formula	space group	case	method	remark	result
2H-AlN	-	Zn-Mg pair (Zn_Al–Mg_Al), charge 0, spin 1, about Cs symmetry	DD-PBE0 on HSE06 geometries	-	total spin population on the Al atoms 0.00 electrons; total spin population on the Mg atoms 0.01 electrons; total spin population on the N atoms 1.89 electrons; total spin population on the Zn atoms 0.10 electrons
lone In ad-atom on Mo(211)	-	-	r2SCAN+rVV10	the slab's magnetism may be an artefact	adatom–Mo bond length (shortest) at the most stable site 2.83 Å; vertical distance above the outermost atom of the clean surface, at the minimum-energy site 1.53 Å; net Bader charge at the lowest-energy adsorption site -0.11 e; magnitude of the Hirshfeld atomic spin population N↑ − N↓ of the adatom at the minimum-energy site 0.01 Bohr magnetons
bixbyite In2O3	Ia-3	C on O's site next to interstitial H, net spin 1 μB at charge +2 and 0 μB at charge +1	DFT-r2SCAN	it has rearranged away from the named sites; one charge is never the lowest (negative U); from an extrapolated curve; such barriers missed their lab check, and real ones can be far lower	electron capture barrier from Marcus theory (initial charge state +2) 0.11 eV
cubic Ni3Si	No. 221	Cl interstitial, most stable site, Cl next to 6 Ni	DFT-r2SCAN	-	partial charge on chlorine from Bader analysis -0.62 e; Cl Bader volume 11.8 Å^3
O-vacancy defect in a-In-Ga-Zn-O of metal composition In:Ga:Zn = 2:1:3 (atomic)	-	27 sampled sites that can trap electrons, Fermi level at the conduction band minimum	DD-PBE0	a learned potential made the glass; not checked against measurements	proportion of sites with equilibrium charge state 0 56 %; proportion of sites with equilibrium charge state +2 44 %
Si-terminated C49-TiSi2(021) with one Ti atom 1.0 Å below the surface replaced by Ru	-	axes a < c < b	rev-vdW-DF2	the real surface would probably be partly covered by its own adatoms	Ru z-coordinate relative to the top atoms of the clean slab (positive towards vacuum) -1.41 Å; Ru offset from the lattice site 0.39 Å; Ru–Si nearest-neighbour distance 2.37 Å; QTAIM charge of Ru -0.80 e; greatest distance moved by a host atom 0.36 Å
α-cristobalite SiO2(101) surface with 4.9 single silanol groups/nm²	-	reaction O-BBr2* + H2O → O-BBr(OH)* + HBr (co-reactant's ligand exchange; following O-H* + BBr3 → O-BBr2* + HBr; the grafted B is bonded to one O of the surface), 1.63 nm² cell	r2SCAN+rVV10	-	TS bond length of the new B-O bond 1.42 Å; TS bond length of the new H-O bond 1.08 Å; TS bond length of the new H-Br bond 1.96 Å; transition-state O-H bond length, shorter of the two bonds broken 1.06 Å; interatomic O-H distance at the TS for the longer of two bonds that break 1.38 Å; TS bond length of the scissile B-Br bond 2.54 Å
As vacancy in the interfacial region between Al2O3 and the In-terminated InAs(001) substrate	-	8.2 Å into the InAs from interface 2, the lower cation-terminated (001) face of InAs against Al2O3, at a site bonded to 4 In	DFT-HSE06	one site in one model; this method missed its lab check	isotropic hyperfine coupling constant A_iso of the 115In nucleus with the most spin density, charge state +2 1483.1 MHz
bare Cu(111)	-	reaction TaCl5 → TaCl4* + Cl* (dissociative adsorption), 0.88 nm² cell	transition-state theory on rev-vdW-DF2//r2SCAN+rVV10	r2SCAN+rVV10 missed its lab check on barriers	log10 k (s⁻¹) for barrier crossing from the adsorbed state, 100 °C 9.4; log10 k (s⁻¹) for barrier crossing from the adsorbed state, 200 °C 10.0; log10 k (s⁻¹) for barrier crossing from the adsorbed state, 300 °C 10.4; log10 k (s⁻¹) for barrier crossing from the adsorbed state, 400 °C 10.7
cubic MgO	No. 225	Na-Ga pair (Na_Mg–Ga_Mg), in its lowest form at each charge	DD-r2SCAN	not checked against measurements	algebraically smallest eigenvalue of Pij, the elastic dipole tensor, in the 0 charge state (positive if the crystal expands) 2.5 eV; median of the three elastic dipole tensor eigenvalues for the defect with charge 0 (positive when the crystal tends to expand) 3.7 eV; P1 in the 0 charge state (elastic dipole principal values ordered P1 ≥ P2 ≥ P3, positive for dilatation of the crystal) 3.9 eV
baddeleyite-type HfO2	-	Ti-S pair (Ti_Hf–S_O), charge -1, spin 1/2, on the O site with 3 Hf at a mean 2.08 Å, about C1 symmetry, nucleus: Ti with 5 O at 1.91 to 2.20 Å and 1 S at 2.31 Å, part of the defect and with the most spin	PBEsol on HSE06 geometries	transition-metal guests' couplings missed their lab check; much of the isotropic part may be the PAW potential's error; the orbital term is left out, and may be large	isotropic part of the ⁴⁷Ti hyperfine tensor 23.4 MHz
an adatom of Cl on free-standing monolayer WS2 (2H) under 4% biaxial tension	-	-	DFT-HSE06	not checked against measurements	binding energy of the free neutral atom to the sheet (positive if bound) 0.53 eV
interstitial Na atom in the vicinity of the a-Al2O3/a-InGaZn4O7 interface	-	1.4 Å into the amorphous Al2O3 from interface 1, bonded to 6 O at charge +1	DFT-r2SCAN	one site in one model; shallow levels aren't counted	stable defect charge from VBM to CBM of amorphous InGaZn4O7 1 e
gaseous ZnMe2(PH3)	-	name: dimethyl(phosphine)zinc	G0W0@ωB97X-D3(BJ)//ωB97X-D3(BJ)	not checked against measurements	IE of occupied level 2, numbered from the top with degenerate levels merged 9.8 eV; IE of occupied level 3, numbered from the top with degenerate levels merged 11.9 eV; IE of occupied level 4, numbered from the top with degenerate levels merged 12.9 eV; IE of occupied level 5, numbered from the top with degenerate levels merged 13.3 eV; IE of occupied level 6, numbered from the top with degenerate levels merged 14.3 eV; IE of occupied level 7, numbered from the top with degenerate levels merged 14.3 eV
hexagonal CSi	No. 186	He interstitial at the C-core 30° basal Shockley partial dislocation, 4H polytype, Burgers vector 1/3⟨1-100⟩, line along ⟨11-20⟩, glide plane (0001), core structure: glide set, with its core atoms paired along the line, one defect per 12.3 Å of line	DFT-r2SCAN	-	nearest-neighbor distance of He at the dislocation core, charge state 0 2.12 Å; Löwdin Q(He), core site, charge state 0 0.09 e; distance of the lowest-energy site from the dislocation core centre, charge state 0 0.1 Å; excess Voronoi cell volume in the defect-free core at its preferred segregation site (charge state 0) 3.5 %
non-crystalline Ga-Zn oxide of metal composition Ga:Zn = 1:2	-	Zn atom (bonded to 4 O at 1.86 to 2.13 Å), defect-free, quenched sample 3	r2SCAN with semicore states	such values missed their lab check; a learned potential made the glass	⁶⁷Zn NMR quadrupolar coupling parameter C_Q -32.0 MHz